Calculated properties

PET-MAD-S 1.6 (machine-learned potential) gives Mo2Nb3N5 [R-3m] a lowest zone-center optical phonon frequency (negative if imaginary) of -172.4 cm^-1.

SCAN gives K2MgO2 [Immm] a computed minimum direct band gap of 1.470 eV.

SevenNet-l3i5+D3(BJ) (machine-learned potential) gives InGaSe2 [R3m] (+1.2% uniaxial strain along [11-20]) a ΔE vs. the undeformed cell of 0.576 meV atom⁻¹ and a uniaxial stress σ (positive in tension) of 0.570 GPa.

rev-vdW-DF2 gives GaBNP [P3m1] an average volume per atom of 13.3 Å³ per atom.

mBJ predicts that InHF2 [P4/mmm] has an orientationally averaged effective hole mass (harmonic average) of 0.845 m0.

DFT-PBEsol gives CuAu$_2$In$_3$ [P3m1, #156] an a-axis lattice constant of 3.428 Å, a c of 12.03 Å, a theoretical density of 10.88 g/cm³ and a mean NN distance of 2.717 Å.

hybrid DFT (HSE06) gives HfTiO$_4$ [P2$_1$2$_1$2, #18] ([100]–[010] shear strain: +4.5%) a computed bandgap energy of 4.29 eV. Experimentally, HfTiO4 (orthorhombic, Pbcn) has an optical gap of 3.42 eV (film, annealed, indirect allowed transition, XPS Hf:Ti 0.38:0.62, optical absorption).

BKS (force field) gives orthorhombic tridymite (SiO$_2$) [C222$_1$, #20] (under uniaxial strain of +0.8% in the [100] direction) a ΔE vs. the undeformed cell of 0.158 meV atom⁻¹ and a uniaxial stress σ (positive in tension) of 0.455 GPa.